First-principles data

According to DFT-r2SCAN, Ca2IrO4 in I41/acd has an electric field gradient Vzz at Ir of 16.3 ×10²¹ V/m² and an EFG asymmetry parameter η at the Ir site of 0.00.
According to DFT-r2SCAN, CeGa6 in No. 125 has an avg. Bader vol. (Ce) of 22.2 Å^3 and an avg. Bader vol. (Ga) of 19.5 Å^3.
At the DFT-r2SCAN level, EuInPt in No. 62 shows an electric field gradient Vzz at Pt of 22.8 ×10²¹ V/m² and an EFG asymmetry parameter η at the Pt site of 0.37.
At the r2SCAN with spin–orbit coupling level, holes in LaAuSb in P63/mmc (remark: The undoped crystal's own electrons and holes change the coefficient by 10 μV/K or more up to 10²⁰ per cm³ at 300 K, up to 10²⁰ at 600 K and up to 10²⁰ at 900 K, and the second set's often at heavier doping and lower temperature too. Those values, of which some even have their sign reversed, hang on the overlap, and on giving electrons and holes the same relaxation time. r2SCAN can close a real gap) shows a (PF/τ)_max (300 K) of 2.2 ×10¹⁰ W/(m K² s) and a (PF/τ)_max (900 K) of 13 ×10¹⁰ W/(m K² s).